First-principles data

Task: estimate the r2SCAN result for anti-Ruddlesden-Popper Na4OI2.
Answer: hole effective mass in the ab plane 4.8 m_e and effective hole mass along the crystallographic c axis 26 m_e

Task: estimate the r2SCAN result for tetragonal GaBiO2S (space group P4mm, no. 99).
Answer: hole effective mass in the ab plane 0.69 m_e and effective hole mass along the crystallographic c axis 2.4 m_e

Task: estimate the r²SCAN+U+rVV10 result for trigonal Mn2CdCs3Cl9 (space group P-3m1, no. 164).
Answer: hole effective mass in the ab plane 3.1 m_e and effective hole mass along the crystallographic c axis 8.6 m_e

Task: estimate the r²SCAN+U result for LiGe2MoO6 (space group C2/c).
Answer: m*h,b 30 m_e

Q: What does r²SCAN+rVV10 give for trigonal TmTbGeCl2 (space group P3m1, no. 156)?
A: The hole effective mass in the ab plane is 0.65 m_e and the effective hole mass along the crystallographic c axis is 17 m_e.

Q: What does r2SCAN give for tetragonal TaScSi2O8 (space group I-4m2, no. 119)?
A: The hole effective mass in the ab plane is 1.9 m_e and the effective hole mass along the crystallographic c axis is 6.3 m_e.

Q: What does r²SCAN+rVV10 give for monoclinic PrSBr (space group P21/c, no. 14)?
A: The effective hole mass along the crystallographic c axis is 0.40 m_e, the m*h,b is 5.1 m_e and the mh* normal to the bc plane is 30 m_e.

Q: What does r2SCAN give for Gd3NbO7 (space group Pc)?
A: The m* of holes at 3° from the c-axis is 3.0 m_e, the m*h,b is 7.5 m_e and the hole effective mass at 3° from the normal to the bc plane is 19 m_e.

Q: What does r2SCAN give for orthorhombic NbBi2O5F (space group Pca21, no. 29)?
A: The effective hole mass along the crystallographic c axis is 1.7 m_e and the mh* (∥ a) is 2.2 m_e.

Q: What does r²SCAN+rVV10 give for C8H14N2O9Sr (space group C2/c)?
A: The effective mass of holes in a direction inclined at 31° to [101] is 2.5 m_e, the m*h,b is 3.5 m_e and the effective mass of holes in a direction inclined at 22° to [10−1] is 6.7 m_e.

Q: What does r2SCAN give for tetragonal Ca2SrF6 (space group I4/mmm, no. 139)?
A: The hole effective mass in the ab plane is 2.5 m_e and the effective hole mass along the crystallographic c axis is 3.6 m_e.

Task: estimate the r²SCAN+rVV10 result for monoclinic Sn2Zr3Se8 (space group C2/m, no. 12).
Answer: m* of holes at 8° from the c-axis 0.31 m_e, hole effective mass at 8° from the normal to the bc plane 0.45 m_e and m*h,b 0.93 m_e

Q: What does r2SCAN give for MnIn2PuO8 (space group Cmmm)?
A: The effective hole mass along the crystallographic c axis is 0.79 m_e, the m*h,b is 2.6 m_e and the mh* (∥ a) is 7.2 m_e.

Q: What does r²SCAN+U give for trigonal HfNiTeO6 (space group P-31c, no. 163)?
A: The hole effective mass in the ab plane is 6.8 m_e and the effective hole mass along the crystallographic c axis is 1.7 m_e.

Q: What does r²SCAN+U give for tetragonal Mn4Sm8Ba5O21 (space group I4/m, no. 87)?
A: The hole effective mass in the ab plane is 26 m_e and the effective hole mass along the crystallographic c axis is 14 m_e.

Task: estimate the r²SCAN+rVV10 result for Li2MgI2Br2 (space group Cmmm).
Answer: mh* (∥ a) 0.38 m_e, effective hole mass along the crystallographic c axis 1.9 m_e and m*h,b 7.3 m_e

Q: What does r2SCAN give for trigonal RbGeIO6 (space group P312, no. 149)?
A: The hole effective mass in the ab plane is 15 m_e and the effective hole mass along the crystallographic c axis is 30 m_e.

Task: estimate the r2SCAN result for monoclinic ScNaKF5 (space group C2/c, no. 15).
Answer: m*h,b 9.2 m_e and hole mass 6° off the a-axis 21 m_e

Task: estimate the r2SCAN result for rhombohedral Rb2CdSe2O6 (space group R-3m, no. 166).
Answer: hole effective mass in the ab plane 8.4 m_e

Task: estimate the r2SCAN result for monoclinic RuSrF5 (space group C2/c, no. 15).
Answer: effective hole mass along the crystallographic c axis 2.3 m_e

Task: estimate the r²SCAN+rVV10 result for trigonal CdBiKBr6 (space group P-31c, no. 163).
Answer: hole effective mass in the ab plane 11 m_e and effective hole mass along the crystallographic c axis 12 m_e

Task: estimate the r²SCAN+rVV10 result for KLiZrCl6 (space group P-31c).
Answer: hole effective mass in the ab plane 16 m_e and effective hole mass along the crystallographic c axis 19 m_e

Q: What does r2SCAN give for triclinic CdPuO6H2 (space group P1, no. 1)?
A: The effective mass of holes in a direction inclined at 7° to [01−1] is 2.0 m_e and the effective mass of holes in a direction inclined at 5° to [1−10] is 3.8 m_e.

Q: What does r²SCAN+U give for monoclinic Co2LiO4 (space group P2/m, no. 10)?
A: The effective mass of holes in a direction inclined at 11° to [10−1] is 1.4 m_e, the effective mass of holes in a direction inclined at 8° to [101] is 2.5 m_e and the m*h,b is 3.5 m_e.

Task: estimate the r2SCAN result for Zr3N4 (space group R-3m).
Answer: hole effective mass in the ab plane 0.48 m_e and effective hole mass along the crystallographic c axis 0.45 m_e

Task: estimate the r²SCAN+U result for monoclinic VZnF5 (space group P21/c, no. 14).
Answer: effective hole mass along the crystallographic c axis 12 m_e

Task: estimate the r²SCAN+rVV10 result for Cu4ZrTe4 (space group I-42m).
Answer: hole effective mass in the ab plane 0.79 m_e and effective hole mass along the crystallographic c axis 1.4 m_e

Task: estimate the r2SCAN result for orthorhombic YBaON (space group Pca21, no. 29).
Answer: effective hole mass along the crystallographic c axis 0.77 m_e and mh* (∥ a) 2.5 m_e

Q: What does r²SCAN+rVV10 give for triclinic C15H13BrO4 (space group P-1, no. 2)?
A: The effective mass of holes in a direction inclined at 13° to [10−1] is 9.3 m_e, the hole effective mass mh* at 11° from [010] is 28 m_e and the hole effective mass at 25° from the normal to the bc plane is 36 m_e.

Task: estimate the r2SCAN result for Mg3InGaO6 (space group R3m).
Answer: hole effective mass in the ab plane 1.6 m_e

Task: estimate the r²SCAN+rVV10 result for triclinic C14H18Cl2N2Pd (space group P-1, no. 2).
Answer: hole effective mass mh* at 7° from [010] 21 m_e and effective mass of holes in a direction inclined at 14° to [101] 47 m_e

Task: estimate the r²SCAN+rVV10 result for triclinic RuHg2KCl8 (space group P-1, no. 2).
Answer: hole effective mass at 2° from the normal to the bc plane 1.9 m_e and m* of holes at 9° from the c-axis 30 m_e